DFT results

Formula; Space group; Functional; CIELAB lightness L*; CIELAB a*; b* value; Chroma in the CIE L*a*b* colour space
CaMg6Ga6; Immm; r2SCAN; 90; 2; 2; 2